{"formula": "ordered ZnGa1.5Al0.5O4", "sg": "R-3m, no. 166", "case": "under biaxial strain of -1.5% in the (0001) plane", "xc": "DFT (PBEsol)", "mean electron mass [electron masses]": 0.27}